Calculated properties

Ca4SnPbO8 in P2/m, -3% biaxial strain in the (100) plane by r2SCAN -> mean in-plane normal stress in the tension-positive convention -8.445 GPa
Bi3SbTe6 in Pm, under biaxial strain of +4.5% in the (001) plane, other dimensions fixed by PBE+D3(BJ) -> mean in-plane normal stress in the tension-positive convention 3.403 GPa
α-trigermanium tetranitride, under biaxial strain of +3% in the (11-20) plane, other dimensions fixed by PBEsol -> mean in-plane normal stress in the tension-positive convention 11.20 GPa
ordered Mo0.5W0.5O3 in P4mm, under biaxial strain of +2.25% in the (001) plane, other dimensions fixed by r2SCAN -> mean in-plane normal stress in the tension-positive convention 10.75 GPa
tetragonal lead(II) titanate in P4mm, -1% biaxial strain parallel to (001) by SCAN -> mean in-plane normal stress in the tension-positive convention -1.505 GPa
monoclinic hafnium(IV) oxide, +4.5% biaxial strain parallel to (001) by PBEsol -> mean in-plane normal stress in the tension-positive convention 17.06 GPa
CuBS2 in I-42d, +0.5% biaxial strain in the (001) plane by PBEsol (remark: doubtful) -> mean in-plane normal stress in the tension-positive convention 0.780 GPa
AuInSn2 in P4mm, +0.5% biaxial strain parallel to (001) by PBEsol -> mean in-plane normal stress in the tension-positive convention 0.324 GPa
Ga3AsSb2 in I-4m2, +1.5% biaxial strain parallel to (001) by LDA -> mean in-plane normal stress in the tension-positive convention 1.364 GPa
ReMoO6 in P4/nmm, -3% biaxial strain parallel to (001) by r2SCAN -> mean in-plane normal stress in the tension-positive convention -11.36 GPa
zincblende zinc monosulfide, under biaxial strain of +2.4% in the (001) plane, other dimensions fixed by LDA (remark: doubtful) -> mean in-plane normal stress in the tension-positive convention 3.935 GPa
CuBiSeCl2 in Cmcm, +2.4% biaxial strain parallel to (001) by rev-vdW-DF2 (remark: doubtful) -> mean in-plane normal stress in the tension-positive convention 1.127 GPa